Simulation summary

Q: What does transition-state theory on r2SCAN+rVV10 (no better than guessing on published processes) give for the initial uptake of bis(ethylcyclopentadienyl)ruthenium after the inhibitor 2,2,6,6-tetramethyl-3,5-heptanedione (enol) (100 Pa; a full layer wherever it stays) on bare Ru(0001) versus amorphous Si3N4 with 4.3 NH2 and 4.3 NH per nm² (precursor at 10 Pa) (remark: this method missed its lab check on sticking probabilities; first steps on ideal surfaces, not a film's selectivity; one patch of a glass that a learned potential made; the slab has a lower form; this approach missed its lab check on selectivity; uptake on Ru(0001) is rough; uptake on Si3N4 is rough)?
A: The log10 of the uptake rate ratio of Ru(0001) to Si$_3$N$_4$ at 150 °C is 10.0, the log10 of the uptake rate ratio of Ru(0001) to Si$_3$N$_4$ at 250 °C is 8.0 and the log10 of the uptake rate ratio of Ru(0001) to Si$_3$N$_4$ at 350 °C is 6.7.